DFT results

Within r²SCAN, Pt4AlTlP3I3 (space group No. 156) (remark: doubtful: it includes the strain energy of another functional's geometry) is found to have an energy of mixing from Pt4Tl2P3I3 and Pt4Al2P3I3 in the P3m1 structure of 40.08 meV/atom.